Calculations on Zr2InN in P63/mmc (+1.5% biaxial strain in the (0001) plane) with PBEsol yield a lowest ω_opt(Γ) (< 0 if imaginary) of 66.65 cm⁻¹.
With HSE06, we obtain for Cd₄S₆SeZn₃ in R3m (+1% equibiaxial strain in (0001), other strain components zero) a lowest ω_opt(Γ) (< 0 if imaginary) of 26.24 cm⁻¹.
Calculations on CaS₃Sn₂ in I4/mmm with LDA yield a lowest ω_opt(Γ) (< 0 if imaginary) of 53.37 cm⁻¹.
Calculations on Ba2IrZnO6 in Fm-3m (+1% biaxial strain in the (001) plane) with PBEsol (remark: not the ground state) yield a lowest ω_opt(Γ) (< 0 if imaginary) of 89.55 cm⁻¹.
Calculations on C₃NScSn₃ in Pm (at the lattice parameters of GaSn₃C₃N) with HSE06 yield a lowest ω_opt(Γ) (< 0 if imaginary) of 95.87 cm⁻¹.
With PBEsol, we obtain for MnTe in P6₃mc (at the lattice parameters of CdTe) a lowest ω_opt(Γ) (< 0 if imaginary) of 39.18 cm⁻¹.
With PET-OMat-S (machine-learned potential), we obtain for HfInPd₆ in P4/mmm a lowest ω_opt(Γ) (< 0 if imaginary) of 89.27 cm⁻¹.
With r²SCAN+rVV10, we obtain for Ga₂Hg₂S₃Se in Cm (at the lattice parameters of In₂Ga₂S₃Se) a lowest ω_opt(Γ) (< 0 if imaginary) of 27.11 cm⁻¹.